DFT results

At the LAK on r2SCAN geometries level, an In atom (neighbours O at 2.09, 2.11, 2.18, 2.24 and 2.31 Å; nearest metal Zn at 3.09 Å; 5.22 Å from the defect) at an O vacancy (charge +1; the missing O was bonded to 2 Ga and 2 Zn; nearest metals Ga at 1.8 Å, Ga at 1.9 Å, Zn at 2.5 Å, Zn at 2.7 Å and Zn at 3.3 Å) in amorphous In-Ga-Zn oxide (In:Ga:Zn = 1:1:4) (remark: not checked against measurements; a learned potential made the glass; it may ionize in a larger cell; the isotropic part lacks core polarization; this form is never the stable one in HSE06) shows an isotropic hyperfine constant A$_{iso}$ of ¹¹⁵In of 154 MHz, a principal value of A(¹¹⁵In) with the smallest magnitude of 151 MHz, an intermediate-magnitude principal value of the ¹¹⁵In hyperfine tensor of 152 MHz and a principal ¹¹⁵In hyperfine coupling constant of greatest magnitude of 158 MHz.
According to r2SCAN, an In atom (neighbours O at 2.07, 2.08, 2.13, 2.17 and 2.23 Å; nearest metal In at 3.24 Å; 4.49 Å from the defect) at an O vacancy (charge +1; the missing O was bonded to 2 In and 1 Ga; nearest metals Ga at 1.8 Å, In at 2.3 Å, In at 2.4 Å, Ga at 3.2 Å and In at 3.4 Å) in low-density amorphous InGaZnO$_4$ (5.24 g/cm³) (remark: not checked against measurements; a learned potential made the glass; this method's Ga and In couplings were 30 to 70% too small in two measured radicals; the isotropic part lacks core polarization; this form is never the stable one in HSE06) has an isotropic hyperfine constant A$_{iso}$ of ¹¹⁵In of 84.2 MHz, a principal value of A(¹¹⁵In) with the smallest magnitude of 82.6 MHz, an intermediate-magnitude principal value of the ¹¹⁵In hyperfine tensor of 82.8 MHz and a principal ¹¹⁵In hyperfine coupling constant of greatest magnitude of 87.2 MHz.
At the r2SCAN level, an In atom (neighbours O at 2.07, 2.14, 2.19, 2.21, 2.22 and 2.42 Å; nearest metal Zn at 2.93 Å; 5.64 Å from the defect) at an O vacancy (charge +1; the missing O was bonded to 2 In and 2 Zn; nearest metals In at 2.0 Å, Zn at 2.1 Å, In at 2.2 Å, Zn at 2.6 Å and Ga at 3.6 Å) in amorphous InGaZnO_x (In/Ga/Zn molar ratio 5/1/6) (remark: not checked against measurements; a learned potential made the glass; this method's Ga and In couplings were 30 to 70% too small in two measured radicals; the isotropic part lacks core polarization; this form is never the stable one in HSE06) shows an isotropic hyperfine constant A$_{iso}$ of ¹¹⁵In of 37.8 MHz, a principal value of A(¹¹⁵In) with the smallest magnitude of 34.9 MHz, an intermediate-magnitude principal value of the ¹¹⁵In hyperfine tensor of 35.3 MHz and a principal ¹¹⁵In hyperfine coupling constant of greatest magnitude of 43.1 MHz.
According to r2SCAN, an In atom (neighbours O at 2.08, 2.12, 2.14, 2.20, 2.30 and 2.35 Å; nearest metal In at 3.04 Å; 4.64 Å from the defect) at an O vacancy (charge +1; the missing O was bonded to 3 In; nearest metals In at 2.0 Å, In at 2.1 Å, In at 2.5 Å, In at 3.4 Å and In at 3.7 Å) in amorphous In2O3 (remark: not checked against measurements; a learned potential made the glass; this method's Ga and In couplings were 30 to 70% too small in two measured radicals; the isotropic part lacks core polarization; this form is never the stable one in HSE06) has an isotropic hyperfine constant A$_{iso}$ of ¹¹⁵In of 32.0 MHz, a principal value of A(¹¹⁵In) with the smallest magnitude of 31.5 MHz, an intermediate-magnitude principal value of the ¹¹⁵In hyperfine tensor of 31.7 MHz and a principal ¹¹⁵In hyperfine coupling constant of greatest magnitude of 32.7 MHz.
At the HSE06 on r2SCAN geometries level, an In atom (neighbours O at 2.03, 2.08 and 2.13 Å; nearest metal Zn at 2.66 Å; 3.22 Å from the defect) with the most spin in its sphere at an O vacancy holding one H (charge 0; as H on metal; the missing O was bonded to 3 Zn; nearest metals Zn at 1.6 Å, Zn at 1.7 Å, Zn at 2.8 Å, Zn at 3.1 Å and In at 3.2 Å) in amorphous indium zinc oxide with an atomic In:Zn ratio of 1:2 (remark: not checked against measurements; a learned potential made the glass; this method's Ga and In couplings were 30 to 70% too small in two measured radicals; the isotropic part lacks core polarization; this form is never the stable one in HSE06) shows an isotropic hyperfine constant A$_{iso}$ of ¹¹⁵In of 2078 MHz, a principal value of A(¹¹⁵In) with the smallest magnitude of 1973 MHz, an intermediate-magnitude principal value of the ¹¹⁵In hyperfine tensor of 1975 MHz and a principal ¹¹⁵In hyperfine coupling constant of greatest magnitude of 2285 MHz.
At the r2SCAN level, an In atom (neighbours O at 2.09, 2.11 and 2.12 Å; nearest metal Zn at 3.13 Å; 2.4 Å from the defect) with the most spin in its sphere at an O vacancy (charge +1; the missing O was bonded to 1 In and 3 Zn; nearest metals Zn at 1.9 Å, Zn at 2.4 Å, In at 2.4 Å, Zn at 2.5 Å and In at 3.3 Å) in amorphous In-Zn oxide (In:Zn = 2:1) (remark: not checked against measurements; a learned potential made the glass; this method's Ga and In couplings were 30 to 70% too small in two measured radicals; the isotropic part lacks core polarization; this form is never the stable one in HSE06) shows an isotropic hyperfine constant A$_{iso}$ of ¹¹⁵In of 3873 MHz, a principal value of A(¹¹⁵In) with the smallest magnitude of 3780 MHz, an intermediate-magnitude principal value of the ¹¹⁵In hyperfine tensor of 3781 MHz and a principal ¹¹⁵In hyperfine coupling constant of greatest magnitude of 4058 MHz.
According to LAK on r2SCAN geometries, an In atom (neighbours O at 2.10, 2.12, 2.13, 2.16, 2.23 and 2.42 Å; nearest metal In at 3.08 Å; 6.12 Å from the defect) at an O vacancy (charge +1; the missing O was bonded to 1 In and 2 Ga; nearest metals Ga at 1.7 Å, In at 1.9 Å, Ga at 2.3 Å, In at 2.7 Å and Ga at 3.5 Å) in amorphous indium gallium oxide with an atomic In:Ga ratio of 1:2 (remark: not checked against measurements; a learned potential made the glass; the isotropic part lacks core polarization; this form is never the stable one in HSE06) has an isotropic hyperfine constant A$_{iso}$ of ¹¹⁵In of 72.8 MHz, a principal value of A(¹¹⁵In) with the smallest magnitude of 71.2 MHz, an intermediate-magnitude principal value of the ¹¹⁵In hyperfine tensor of 71.3 MHz and a principal ¹¹⁵In hyperfine coupling constant of greatest magnitude of 75.8 MHz.
At the HSE06 on r2SCAN geometries level, an In atom (neighbours O at 2.08, 2.09, 2.14, 2.22 and 2.23 Å; nearest metal Zn at 3.04 Å; 4.62 Å from the defect) at an O vacancy holding two H (charge +1; as H2; the missing O was bonded to 2 In and 2 Zn; nearest metals In at 2.1 Å, Zn at 2.3 Å, In at 2.6 Å, Zn at 3.0 Å and Ga at 3.4 Å) in amorphous InGaZnO_x (In/Ga/Zn molar ratio 1/1/2) (remark: not checked against measurements; a learned potential made the glass; it may ionize in a larger cell; this method's Ga and In couplings were 30 to 70% too small in two measured radicals; the isotropic part lacks core polarization; this form is never the stable one in HSE06) shows an isotropic hyperfine constant A$_{iso}$ of ¹¹⁵In of 94.0 MHz, a principal value of A(¹¹⁵In) with the smallest magnitude of 93.0 MHz, an intermediate-magnitude principal value of the ¹¹⁵In hyperfine tensor of 93.0 MHz and a principal ¹¹⁵In hyperfine coupling constant of greatest magnitude of 95.0 MHz.
According to HSE06 on r2SCAN geometries, an In atom (neighbours O at 2.00, 2.08, 2.23, 2.24 and 2.25 Å; nearest metal Zn at 3.13 Å; 2.74 Å from the defect) at interstitial H (charge 0; as H on metal; nearest metals Zn at 1.7 Å, Zn at 1.9 Å, In at 2.7 Å, Ga at 3.1 Å and In at 3.3 Å) in amorphous InGaZnO_x (In/Ga/Zn molar ratio 3/1/2) (remark: a learned potential made the glass; the structure isn't a minimum in HSE06; this method's Ga and In couplings were 30 to 70% too small in two measured radicals; the isotropic part lacks core polarization; this form is never the stable one in HSE06) has an isotropic hyperfine constant A$_{iso}$ of ¹¹⁵In of -47.6 MHz, a principal value of A(¹¹⁵In) with the smallest magnitude of -46.3 MHz, an intermediate-magnitude principal value of the ¹¹⁵In hyperfine tensor of -47.3 MHz and a principal ¹¹⁵In hyperfine coupling constant of greatest magnitude of -49.1 MHz.
According to HSE06 on r2SCAN geometries, an In atom (neighbours O at 2.10, 2.12, 2.12, 2.23, 2.28 and 2.46 Å; nearest metal Ga at 2.93 Å; 5.3 Å from the defect) at an O vacancy (charge +1; the missing O was bonded to 2 In and 1 Ga; nearest metals In at 1.7 Å, In at 2.1 Å, Ga at 2.1 Å, Ga at 3.2 Å and Zn at 3.4 Å) in amorphous InGaZnO_x (In/Ga/Zn molar ratio 2/1/2) (remark: not checked against measurements; a learned potential made the glass; it may ionize in a larger cell; this method's Ga and In couplings were 30 to 70% too small in two measured radicals; the isotropic part lacks core polarization; this form is never the stable one in HSE06) has an isotropic hyperfine constant A$_{iso}$ of ¹¹⁵In of 81.3 MHz, a principal value of A(¹¹⁵In) with the smallest magnitude of 79.0 MHz, an intermediate-magnitude principal value of the ¹¹⁵In hyperfine tensor of 79.0 MHz and a principal ¹¹⁵In hyperfine coupling constant of greatest magnitude of 86.0 MHz.
At the HSE06 on r2SCAN geometries level, an In atom (neighbours O at 2.08, 2.11, 2.12, 2.16 and 2.18 Å; nearest metal In at 3.09 Å; 2.73 Å from the defect) at interstitial H (charge 0; as H on metal; nearest metals Zn at 1.7 Å, In at 2.7 Å, In at 2.7 Å, In at 2.8 Å and In at 3.0 Å) in amorphous In-Ga-Zn oxide (In:Ga:Zn = 4:1:1) (remark: a learned potential made the glass; this method's Ga and In couplings were 30 to 70% too small in two measured radicals; the isotropic part lacks core polarization; this form is never the stable one in HSE06) shows an isotropic hyperfine constant A$_{iso}$ of ¹¹⁵In of -45.3 MHz, a principal value of A(¹¹⁵In) with the smallest magnitude of -43.9 MHz, an intermediate-magnitude principal value of the ¹¹⁵In hyperfine tensor of -45.2 MHz and a principal ¹¹⁵In hyperfine coupling constant of greatest magnitude of -46.7 MHz.
According to r2SCAN, an In atom (neighbours O at 2.06, 2.16, 2.16, 2.20 and 2.21 Å; nearest metal Zn at 2.99 Å; 4.58 Å from the defect) at an O vacancy (charge +1; the missing O was bonded to 2 In and 2 Zn; nearest metals Zn at 2.0 Å, In at 2.0 Å, In at 2.4 Å, Zn at 2.8 Å and In at 3.4 Å) in amorphous InGaZnO_x (In/Ga/Zn molar ratio 2/1/3) (remark: not checked against measurements; a learned potential made the glass; it may ionize in a larger cell; this method's Ga and In couplings were 30 to 70% too small in two measured radicals; the isotropic part lacks core polarization; this form is never the stable one in HSE06) has an isotropic hyperfine constant A$_{iso}$ of ¹¹⁵In of 81.7 MHz, a principal value of A(¹¹⁵In) with the smallest magnitude of 80.7 MHz, an intermediate-magnitude principal value of the ¹¹⁵In hyperfine tensor of 81.1 MHz and a principal ¹¹⁵In hyperfine coupling constant of greatest magnitude of 83.2 MHz.
At the LAK on r2SCAN geometries level, an In atom (neighbours O at 2.13, 2.15, 2.16, 2.19, 2.20 and 2.26 Å; nearest metal Zn at 2.90 Å; 5.13 Å from the defect) at an O vacancy holding one H (charge 0; as H on metal; the missing O was bonded to 1 In and 2 Ga; nearest metals In at 1.5 Å, Ga at 1.8 Å, Zn at 2.3 Å, Ga at 2.8 Å and Zn at 3.7 Å) in amorphous InGaZnO_x (In/Ga/Zn molar ratio 1/2/1) (remark: not checked against measurements; a learned potential made the glass; the isotropic part lacks core polarization; this form is never the stable one in HSE06) shows an isotropic hyperfine constant A$_{iso}$ of ¹¹⁵In of 40.4 MHz, a principal value of A(¹¹⁵In) with the smallest magnitude of 37.6 MHz, an intermediate-magnitude principal value of the ¹¹⁵In hyperfine tensor of 37.7 MHz and a principal ¹¹⁵In hyperfine coupling constant of greatest magnitude of 45.8 MHz.
At the r2SCAN level, an In atom (neighbours O at 2.07, 2.12, 2.16, 2.26, 2.29 and 2.52 Å; nearest metal Ga at 2.90 Å; 4.47 Å from the defect) at an O vacancy (charge +1; the missing O was bonded to 3 Ga; nearest metals Ga at 1.6 Å, Ga at 1.8 Å, Ga at 2.1 Å, Ga at 3.2 Å and Ga at 3.9 Å) in amorphous indium gallium oxide with an atomic In:Ga ratio of 1:5 (remark: not checked against measurements; a learned potential made the glass; this method's Ga and In couplings were 30 to 70% too small in two measured radicals; the isotropic part lacks core polarization; this form is never the stable one in HSE06) shows an isotropic hyperfine constant A$_{iso}$ of ¹¹⁵In of 45.2 MHz, a principal value of A(¹¹⁵In) with the smallest magnitude of 43.1 MHz, an intermediate-magnitude principal value of the ¹¹⁵In hyperfine tensor of 43.8 MHz and a principal ¹¹⁵In hyperfine coupling constant of greatest magnitude of 48.8 MHz.
According to LAK on r2SCAN geometries, an In atom (neighbours O at 2.05, 2.06, 2.07, 2.12 and 2.48 Å; nearest metal Ga at 3.09 Å; 2.77 Å from the defect) at interstitial H (charge 0; as H on metal; nearest metals Zn at 1.7 Å, In at 2.1 Å, Zn at 2.6 Å, In at 2.8 Å and In at 3.0 Å) in amorphous InGaZnO_x (In/Ga/Zn molar ratio 2/1/1) (remark: a learned potential made the glass; the structure isn't a minimum in HSE06; the isotropic part lacks core polarization; this form is never the stable one in HSE06) has an isotropic hyperfine constant A$_{iso}$ of ¹¹⁵In of -47.0 MHz, a principal value of A(¹¹⁵In) with the smallest magnitude of -46.2 MHz, an intermediate-magnitude principal value of the ¹¹⁵In hyperfine tensor of -46.5 MHz and a principal ¹¹⁵In hyperfine coupling constant of greatest magnitude of -48.4 MHz.
At the r2SCAN level, an In atom (neighbours O at 2.07, 2.09, 2.09, 2.16 and 2.32 Å; nearest metal Ga at 3.11 Å; 2.13 Å from the defect) at an O vacancy (charge +1; the missing O was bonded to 1 In and 2 Ga; nearest metals Ga at 1.7 Å, In at 2.1 Å, Ga at 2.6 Å, Ga at 2.6 Å and Ga at 3.4 Å) in amorphous InGaZnO_x (In/Ga/Zn molar ratio 2/3/1) (remark: not checked against measurements; a learned potential made the glass; this method's Ga and In couplings were 30 to 70% too small in two measured radicals; the isotropic part lacks core polarization; this form is never the stable one in HSE06) shows an isotropic hyperfine constant A$_{iso}$ of ¹¹⁵In of 334 MHz, a principal value of A(¹¹⁵In) with the smallest magnitude of 313 MHz, an intermediate-magnitude principal value of the ¹¹⁵In hyperfine tensor of 314 MHz and a principal ¹¹⁵In hyperfine coupling constant of greatest magnitude of 376 MHz.
At the LAK on r2SCAN geometries level, an In atom (neighbours O at 2.01, 2.04, 2.06 and 2.16 Å; nearest metal Ga at 3.13 Å; 2.31 Å from the defect) at an O vacancy (charge +1; the missing O was bonded to 2 In and 1 Ga; nearest metals In at 1.7 Å, Ga at 2.0 Å, In at 2.3 Å, In at 3.0 Å and In at 3.4 Å) in amorphous In-Ga-Zn oxide (In:Ga:Zn = 3:1:1) (remark: not checked against measurements; a learned potential made the glass; it may ionize in a larger cell; the isotropic part lacks core polarization; this form is never the stable one in HSE06) shows an isotropic hyperfine constant A$_{iso}$ of ¹¹⁵In of 153 MHz, a principal value of A(¹¹⁵In) with the smallest magnitude of 141 MHz, an intermediate-magnitude principal value of the ¹¹⁵In hyperfine tensor of 143 MHz and a principal ¹¹⁵In hyperfine coupling constant of greatest magnitude of 176 MHz.
At the LAK on r2SCAN geometries level, an In atom (neighbours O at 2.09, 2.14, 2.20, 2.21 and 2.41 Å; nearest metal Zn at 3.12 Å; 2.09 Å from the defect) at an O vacancy (charge +1; the missing O was bonded to 2 In and 2 Zn; nearest metals Zn at 1.8 Å, In at 2.1 Å, Zn at 2.2 Å, In at 2.9 Å and Zn at 3.0 Å) in amorphous indium zinc oxide with an atomic In:Zn ratio of 1:3 (remark: not checked against measurements; a learned potential made the glass; it may ionize in a larger cell; the isotropic part lacks core polarization; this form is never the stable one in HSE06) shows an isotropic hyperfine constant A$_{iso}$ of ¹¹⁵In of 1030 MHz, a principal value of A(¹¹⁵In) with the smallest magnitude of 986 MHz, an intermediate-magnitude principal value of the ¹¹⁵In hyperfine tensor of 989 MHz and a principal ¹¹⁵In hyperfine coupling constant of greatest magnitude of 1115 MHz.
According to r2SCAN, an In atom (neighbours O at 2.15, 2.21, 2.30 and 2.31 Å; nearest metal Zn at 3.13 Å; 2.02 Å from the defect) with the most spin in its sphere at an O vacancy (charge +1; the missing O was bonded to 2 In and 1 Zn; nearest metals In at 2.0 Å, Zn at 2.1 Å, In at 2.3 Å, In at 3.1 Å and Zn at 3.8 Å) in amorphous indium zinc oxide with an atomic In:Zn ratio of 1:1 (remark: not checked against measurements; a learned potential made the glass; it may ionize in a larger cell; this method's Ga and In couplings were 30 to 70% too small in two measured radicals; the isotropic part lacks core polarization; this form is never the stable one in HSE06) has an isotropic hyperfine constant A$_{iso}$ of ¹¹⁵In of 4940 MHz, a principal value of A(¹¹⁵In) with the smallest magnitude of 4858 MHz, an intermediate-magnitude principal value of the ¹¹⁵In hyperfine tensor of 4864 MHz and a principal ¹¹⁵In hyperfine coupling constant of greatest magnitude of 5096 MHz.
According to HSE06 on r2SCAN geometries, an In atom (neighbours O at 2.06, 2.09, 2.17, 2.17 and 2.46 Å; nearest metal Ga at 3.11 Å; 3.68 Å from the defect) at an O vacancy holding one H (charge 0; as H on metal; the missing O was bonded to 2 In and 1 Ga; nearest metals In at 1.9 Å, In at 2.0 Å, Ga at 2.7 Å, In at 3.4 Å and In at 3.6 Å) in amorphous indium gallium oxide with an atomic In:Ga ratio of 2:1 (remark: not checked against measurements; a learned potential made the glass; it may ionize in a larger cell; this method's Ga and In couplings were 30 to 70% too small in two measured radicals; the isotropic part lacks core polarization; this form is never the stable one in HSE06) has an isotropic hyperfine constant A$_{iso}$ of ¹¹⁵In of 257 MHz, a principal value of A(¹¹⁵In) with the smallest magnitude of 230 MHz, an intermediate-magnitude principal value of the ¹¹⁵In hyperfine tensor of 235 MHz and a principal ¹¹⁵In hyperfine coupling constant of greatest magnitude of 306 MHz.
According to HSE06 on r2SCAN geometries, an In atom (neighbours O at 2.05, 2.08, 2.11, 2.19 and 2.27 Å; nearest metal Ga at 2.92 Å; 3.87 Å from the defect) at an O vacancy (charge +1; the missing O was bonded to 3 Ga; nearest metals Ga at 1.8 Å, Ga at 2.0 Å, Ga at 2.2 Å, Ga at 3.1 Å and Zn at 3.1 Å) in amorphous InGaZnO_x (In/Ga/Zn molar ratio 1/4/1) (remark: not checked against measurements; a learned potential made the glass; it may ionize in a larger cell; this method's Ga and In couplings were 30 to 70% too small in two measured radicals; the isotropic part lacks core polarization; this form is never the stable one in HSE06) has an isotropic hyperfine constant A$_{iso}$ of ¹¹⁵In of 182 MHz, a principal value of A(¹¹⁵In) with the smallest magnitude of 179 MHz, an intermediate-magnitude principal value of the ¹¹⁵In hyperfine tensor of 180 MHz and a principal ¹¹⁵In hyperfine coupling constant of greatest magnitude of 187 MHz.
According to HSE06 on r2SCAN geometries, an In atom (neighbours O at 2.06, 2.06, 2.20, 2.22, 2.37 and 2.58 Å; nearest metal Ga at 3.05 Å; 4.5 Å from the defect) at an O vacancy (charge +1; the missing O was bonded to 3 In and 1 Ga; nearest metals Ga at 1.7 Å, In at 1.9 Å, In at 2.4 Å, In at 3.2 Å and Ga at 3.4 Å) in amorphous indium gallium oxide with an atomic In:Ga ratio of 3:1 (remark: not checked against measurements; a learned potential made the glass; it may ionize in a larger cell; this method's Ga and In couplings were 30 to 70% too small in two measured radicals; the isotropic part lacks core polarization; this form is never the stable one in HSE06) has an isotropic hyperfine constant A$_{iso}$ of ¹¹⁵In of 162 MHz, a principal value of A(¹¹⁵In) with the smallest magnitude of 157 MHz, an intermediate-magnitude principal value of the ¹¹⁵In hyperfine tensor of 158 MHz and a principal ¹¹⁵In hyperfine coupling constant of greatest magnitude of 172 MHz.
At the r2SCAN level, an In atom (neighbours O at 2.11, 2.16, 2.17, 2.21 and 2.46 Å; nearest metal Zn at 3.02 Å; 2.11 Å from the defect) at an O vacancy (charge +1; the missing O was bonded to 3 In and 1 Zn; nearest metals Zn at 1.9 Å, In at 2.1 Å, In at 2.2 Å, In at 2.8 Å and Zn at 3.0 Å) in amorphous InGaZnO_x (In/Ga/Zn molar ratio 5/1/3) (remark: not checked against measurements; a learned potential made the glass; it may ionize in a larger cell; this method's Ga and In couplings were 30 to 70% too small in two measured radicals; the isotropic part lacks core polarization; this form is never the stable one in HSE06) shows an isotropic hyperfine constant A$_{iso}$ of ¹¹⁵In of 1549 MHz, a principal value of A(¹¹⁵In) with the smallest magnitude of 1511 MHz, an intermediate-magnitude principal value of the ¹¹⁵In hyperfine tensor of 1513 MHz and a principal ¹¹⁵In hyperfine coupling constant of greatest magnitude of 1622 MHz.
According to r2SCAN, an In atom (neighbours O at 2.04, 2.07 and 2.20 Å; nearest metal Ga at 3.03 Å; 1.58 Å from the defect) with the most spin in its sphere at an O vacancy holding one H (charge 0; as H on metal; the missing O was bonded to 1 In and 2 Ga; nearest metals In at 1.6 Å, Ga at 2.0 Å, Ga at 2.7 Å, Ga at 3.5 Å and In at 3.7 Å) in amorphous indium gallium oxide with an atomic In:Ga ratio of 1:1 (remark: not checked against measurements; a learned potential made the glass; this method's Ga and In couplings were 30 to 70% too small in two measured radicals; the isotropic part lacks core polarization; this form is never the stable one in HSE06) has an isotropic hyperfine constant A$_{iso}$ of ¹¹⁵In of 4876 MHz, a principal value of A(¹¹⁵In) with the smallest magnitude of 4763 MHz, an intermediate-magnitude principal value of the ¹¹⁵In hyperfine tensor of 4766 MHz and a principal ¹¹⁵In hyperfine coupling constant of greatest magnitude of 5099 MHz.